DFT results

Formula; Symmetry; Case; Functional; Remark; Result; measured
wurtzite magnesium telluride; -; biaxially strained by +3% in the (0001) plane, cell otherwise fixed; PBEsol+D3(BJ); -; theoretical electronic band gap 2.2 eV; unstrained MgTe (β, wurtzite, P63mc): band gap = 3.49 eV (direct)
SrAuIn2Ge; I4mm; -; optB88-vdW; -; electronic DOS in a window of about ±0.2 eV centered on the Fermi energy 0.267 states/eV per atom; -
triclinic ordered MgSi0.75Ge0.25N2; No. 1; +1.2% strain applied along the [010] axis; DFT (PBEsol); -; "minimum optical phonon frequency ω_min at the Γ point (imaginary modes negative) 185.8 cm⁻¹; average ε∞ 4.574; directionally averaged long-wavelength refractive index 2.139"; -
orthorhombic AgHgSr2; No. 38; -; rev-vdW-DF2; -; "speed of sound (shear waves, polycrystal) 1.376 km/s; Debye temperature from elastic wave velocities 143.8 K"; -
rhombohedral ordered Hg0.2Zn0.8S0.2Te0.8; No. 160; -; r2SCAN-L; -; theoretical electronic band gap 0.1 eV; -
AlP; P42/mnm; -1.5% biaxial strain in the (100) plane; evGW@r2SCAN; -; theoretical electronic band gap 2.9 eV; unstrained AlP (F-43m): band gap = 2.45 eV (300 K, indirect)
ScGa2Al2N5; R3m; +1% biaxial strain in the (0001) plane, other dimensions held; hybrid DFT (HSE06); -; "average nearest-neighbor distance ⟨dNN⟩ 1.940 Å; shortest N–neighbor distance in the first coordination shell 1.891 Å; distance from N to its farthest first-shell neighbor 2.130 Å"; -
trigonal BaHfO8V2; No. 164; -1% isotropic strain within the (10-10) plane; HSE06+BSE; -; "binding energy of the first direct exciton 1.311 eV; energy of the lowest optically active exciton 3.740 eV; n(589 nm) with excitonic effects 2.050"; -
L12 CrPd3; No. 221; -; hybrid DFT (HSE06); not the ground state; minimum optical phonon frequency ω_min at the Γ point (imaginary modes negative) 133.3 cm⁻¹; -
monoclinic AsP3Se2Te4; No. 8; -; DD-PBE0; -; theoretical electronic band gap 0.3 eV; -
cubic Cu7Si; No. 225; -; hybrid DFT (HSE06); -; minimum optical phonon frequency ω_min at the Γ point (imaginary modes negative) 82.16 cm⁻¹; -
half-Heusler PtSbSc; No. 216; -; DFT (PBEsol); -; "longitudinal sound velocity vl (polycrystalline) 4.625 km/s; speed of sound (shear waves, polycrystal) 2.486 km/s; Debye temperature from elastic wave velocities 299.7 K"; -
tetragonal B7N5P2; No. 119; -; DFT (r2SCAN); -; formation enthalpy -0.7 eV/atom; -
tetragonal ordered InP0.2As0.8; No. 119; +1.2% isotropic strain within the (001) plane; TPSSh; -; theoretical electronic band gap 0.2 eV; -
tetragonal PbTi2Zn; No. 123; -; DFT (PBEsol); -; Debye temperature from elastic wave velocities 335.6 K; -
rhombohedral zinc hexafluorotitanate; No. 148; -; HSE06+BSE; -; "binding energy of the first direct exciton 2.415 eV; energy of the lowest optically active exciton 4.674 eV; n(589 nm) with excitonic effects 1.697"; -
monoclinic AlAsBGa2N3; No. 6; -; hybrid DFT (HSE06); -; formation enthalpy -0.6 eV/atom; -
cubic AsKLiRb; No. 216; -; DFT (PBEsol); without LO-TO splitting; top zone-centre optical mode 150 cm⁻¹; -
V2Cu3Ir3; P-6m2; -; AM05; doubtful: it includes the strain energy of another functional's geometry; formation enthalpy -0.2 eV/atom; -
tetragonal AgIn; No. 129; -; AM05; -; theoretical electronic band gap 0.0 eV; -
tetragonal Au2NiSn; No. 123; -; MACE-MPA-0 (machine-learned potential); -; atomic volume 17 Å³/atom; -
monoclinic BaBi2O4S2; No. 5; -; DFT-LDA; -; atomic volume 20 Å³/atom; -
trigonal NaO9Rb2Ta3; No. 164; -; DFT (PBEsol); without LO-TO splitting; top zone-centre optical mode 884 cm⁻¹; -
trigonal CuNiPb2; No. 164; -; GAM; -; atomic volume 22 Å³/atom; -
orthorhombic ordered Mg0.4Zn0.6S0.8Se0.2; No. 44; -; MS1; -; theoretical electronic band gap 2.9 eV; -
trigonal CrMgO6Te; No. 149; -; mBEEF; -; formation enthalpy -1.9 eV/atom; -
tetragonal B2InLa2N2Ni; No. 115; -; SevenNet-0 (machine-learned potential); -; bulk elastic modulus 144 GPa; -
cubic AgCdH6Rh; No. 216; -; DFT (PBEsol); -; "minimum optical phonon frequency ω_min at the Γ point (imaginary modes negative) -422.5 cm⁻¹; average ε∞ 7.192; directionally averaged long-wavelength refractive index 2.682; double refraction (ne − no) 0.000"; -
monoclinic Ag4PbS6Si; No. 8; -; DFT-LDA; -; "arithmetic mean of the Voigt and Reuss shear moduli 13.82 GPa; Hill-averaged Young's modulus 38.55 GPa; highest Γ-point phonon frequency of the simulation cell 526.8 cm⁻¹; mixing energy relative to Ag2PbS3 and Ag2SiS3 in the Cmc21 structure 4.581 meV/atom; polycrystalline Poisson's ratio ν (Hill average) 0.395; longitudinal sound velocity vl (polycrystalline) 3.817 km/s"; -
trigonal F6LiRbZn; No. 149; uniaxial [0001] strain of +1.5%, laterally clamped; DFT (r2SCAN); -; minimum optical phonon frequency ω_min at the Γ point (imaginary modes negative) 65.25 cm⁻¹; -
hexagonal ordered Cs0.5Rb0.5YO2; No. 187; -; DFT (PBEsol); -; atomic volume 17 Å³/atom; -
tetragonal BeMgP4Si2; No. 82; -; PBEsol+D3(BJ); -; CBM effective mass 0.40 m_0; -